Calculated properties

the bcc W(110) / 7 Cl atoms per nm² / fcc Cu(111) junction, listed from the bottom up, matched at 14:18 surface cells, strained by up to 1.3%, each crystal's close-packed rows turned from the last one's by 6° by r²SCAN (remark: an idealized interface) => Bader net charge per nm² of interface, Cl -4.2 e/nm²